Simulation summary

amorphous Ga-Zn oxide (Ga:Zn = 2:1), O atom (neighbours Ga at 1.87 Å (which has 5 O), Ga at 1.92 Å (3 O), Zn at 1.93 Å (4 O); 3.07 Å from the defect) at an O vacancy (charge 0; the missing O was bonded to 3 Ga; nearest metals Ga at 1.6 Å, Ga at 1.7 Å, Ga at 2.4 Å, Ga at 2.8 Å and Zn at 3.1 Å) / r2SCAN meta-GGA (remark: such values missed their lab check; a learned potential made the glass; includes a lasting rearrangement of the glass) / quadrupole coupling C_Q of ¹⁷O: 4.94 MHz / field-gradient asymmetry η: 0.58
amorphous InGaZnO4 quenched at 270 K/ps, In atom (with a share of the trapped electrons; neighbours O at 2.10, 2.17, 2.20 and 2.34 Å; nearest metal In at 2.80 Å; 3.9 Å from the defect) at interstitial H (charge -1; as a hydroxyl; nearest metals Zn at 2.5 Å, In at 2.7 Å, Ga at 2.9 Å, In at 3.0 Å and In at 3.0 Å) / HSE06 on r2SCAN geometries (remark: such values missed their lab check, which had only other elements; a learned potential made the glass; it may ionize in a larger cell; metals trap two of the electrons, and in HSE06 such forms are almost never as stable as charge +1) / quadrupole coupling C_Q of ¹¹⁵In: 337 MHz / field-gradient asymmetry η: 0.82
clean copper (100) surface, ordered monolayer of the phosphonic acid C18H39O3P (R-PO(OH)2 → RPO3* + H2, R = octadecyl), 4.51 molecules/nm², 2 per cell / r2SCAN+rVV10 on rev-vdW-DF2 geometries (remark: not checked against measurements) / reaction energy per molecule (from the uncoated surface and the gas, negative if favourable): -2.85 eV / work function of the uncoated surface: 4.65 eV
Si (silicon), substitutional Zn paired with substitutional Zn, charge -1, spin 1/2, about C2h symmetry, nucleus: Si with 3 Si at 2.33 to 2.36 Å and 1 Zn at 2.38 Å, with the most spin, mean of 4 alike / PBEsol on HSE06 geometries (remark: probably depends on the cell's size) / net spin on the atom (in its Voronoi cell): 0.070 electrons
monoclinic hafnium oxide in No. 14, Hf vacancy, charge -3, spin 1/2, about C1 symmetry, nucleus: O with 4 Hf at 2.17 to 2.29 Å and 1 O at 2.20 Å, 2.2 Å from the atom with the most spin / r2SCAN on HSE06 geometries (remark: this charge is never the stable one; in a test radical the isotropic part was over 25% off the all-electron value) / isotropic ¹⁷O hyperfine coupling a: -65.8 MHz / axial ¹⁷O hyperfine coupling b (A∥ = a + 2b): -34.6 MHz
adsorbed MoCl4 on Mo(110) with preadsorbed Si at 10.7 atoms/nm², surface cell area 1.12 nm² / RPBE//rev-vdW-DF2 (remark: the same calculation in rev-vdW-DF2 missed its lab check on clean surfaces) / adsorption energy (negative if bound): -0.78 eV
Ta(NMe2)5 adsorbed on TiN(111), with a full layer of O in the places of the next N, and H on one O in three, non-dissociative adsorption, θ = 0.62 nm⁻² / r2SCAN+rVV10 (remark: an idealized termination; at best metastable, as a reacted form is lower in r2SCAN+rVV10) / deformation energy of the surface: 0.07 eV / deformation energy of the adsorbate: 0.37 eV / interaction energy of the deformed adsorbate and surface: -1.43 eV / nonlocal dispersion term of the adsorption energy: -0.82 eV
one N atom replacing one O atom in amorphous In-Ga-Zn oxide (In:Ga:Zn atomic ratio 4:1:1), O site with Ga–O = 1.98 Å and In–O = 2.11, 2.23, 2.43 Å before defect formation / HSE06 (relaxed in HSE06) (remark: a learned potential made the glass; not checked against measurements, and a related check on crystals missed; one site in one model) / reaction energy of filling the O vacancy (negative if favourable) (from ½N2, charge +2 when empty and -1 when filled, Fermi level at the conduction band minimum): 1.36 eV
fluorinated monoclinic ZrO2(-111), with 18.0 F per nm², etch step *ZrF4 + HF(g) → *ZrF4-F + H (on 1 O) (HF splitting its H-F bond), at a site with one Zr that starts bonded to O at 1.97, O at 1.99, O at 2.24, F at 2.02, F at 2.07, F at 2.16 and F at 2.36 Å, 1.33 nm² cell / r2SCAN+rVV10 (remark: the surface is metastable, as it has a lower form) / highest occupied level of the slab (before the step, relative to vacuum): -9.63 eV / lowest unoccupied level of the slab (before the step, relative to vacuum): -4.92 eV / change in the cell's outward dipole (at the transition state, from the surface before the step): -0.11 e Å
free-standing (0001) film of 12 cation layers cut from layered hexagonal (P63/mmc) AlN, indexed with a = 3.3 Å, b = 3.3 Å, c = 4.1 Å, no adsorbates / r2SCAN+rVV10 (remark: not checked against measurements; the k-mesh can miss a band edge) / electron affinity (from the bulk band edge, mean of both faces): 0.97 eV
nitrogen vacancy near the Si3N4/Si(001) interface, interface 1, depth 0.3 Å into a-Si3N4, 3 silicon neighbors / HISS (remark: one site in one model; shallow levels aren't counted; a nearby site is lower; a lower state of another sort isn't counted; the carrier is trapped on other atoms nearby; the defect moves or rebonds away from this site) / stable charge with the Fermi level at the VBM of Si: 1 e / stable charge with the Fermi level at the CBM of Si: -1 e
pristine W(110), reaction C2H5O* + H2O → EtOH + OH* at a full inhibitor layer of ethanol (bound by EtOH → C2H5O* + ½ H2; 6.7 per nm²), A = 1.48 nm², P = 10 Pa / transition-state theory on r2SCAN+rVV10 (remark: this method missed its lab check on layers' densities and losses; includes a rearrangement of the surface; the loss may only thin the layer) / log10 of the net rate per site in s⁻¹, ignoring competing reactions (150 °C): 4.8 / log10 of the net rate per site in s⁻¹, ignoring competing reactions (250 °C): 4.6 / log10 of the net rate per site in s⁻¹, ignoring competing reactions (350 °C): 4.3 / log10 of the net rate per site in s⁻¹, ignoring competing reactions (450 °C): 3.9
SiO2 on polar 4H-SiC surfaces, C atom (bonded to 4 Si at 1.85 to 1.90 Å; 3.4 Å from the defect's centre; 0.7 Å into the 4H-SiC from the interface at the C face (000-1) of 4H-SiC) at interstitial H (charge -1; 1.7 Å into the amorphous SiO2 from the interface at the C face (000-1) of 4H-SiC) in a stack / PBEsol ΔSCF on HSE06 geometries (remark: atoms' shifts narrowly missed their lab check; one small model of the interface; atoms move off their sites) / core-level C 1s binding-energy shift (relative to the mean line inside the 4H-SiC without the defect): -0.43 eV / initial-state part of the C 1s shift (relative to the mean line inside the 4H-SiC without the defect): -0.64 eV / final-state (screening) part of the C 1s shift (relative to the mean line inside the 4H-SiC without the defect): 0.21 eV
clean Ge(001)-2×1, reaction Ge2H6(g) → GeH3* + GeH3* (dissociative adsorption; the two halves go to facing atoms of two dimer rows) at whichever two nearby dimer atoms give the lowest path (bare Ge and bare Ge), 2.56 nm² cell / RPBE//r2SCAN+rVV10 (remark: r2SCAN+rVV10 missed its lab check on barriers) / activation barrier (from the adsorbed state): 0.76 eV / transition-state energy (relative to the separated reactants): 0.97 eV / reverse barrier: 1.58 eV / overall barrier (largest rise from any state to a later one): 0.97 eV
non-crystalline In–Ga–Zn oxide with [In]:[Ga]:[Zn] = 4:2:3, O atom (bonded to 3 In and 1 Zn at 1.94 to 2.28 Å), defect-free quenched configuration #2 / r2SCAN meta-GGA (remark: such values missed their lab check; a learned potential made the glass) / quadrupole coupling C_Q of ¹⁷O: -1.96 MHz / field-gradient asymmetry η: 0.69
bond scission in a free BCl2(OH2) molecule to form BCl2 and H2O / B2GP-PLYP-D3(BJ)//ωB97X-D3(BJ) (remark: not checked against measurements) / bond dissociation energy at 0 K: 0.27 eV